DFT results

Compound & Space group & System & Method & HSE06-D4 adsorption energy of CH$_{3}$ [eV] \\
\hline
inverse spinel MgFe$_{2}$O$_{4}$ & P4$_{1}$22 & (001) surface & the study of adsorption in HSE06+D4 (starting from r2SCAN's structures) & -0.15 \\
Zn23TiSe24 & P3m1 & (11-20) surface & the study of adsorption in HSE06+D4 (starting from r2SCAN+rVV10's structures) & -0.03 \\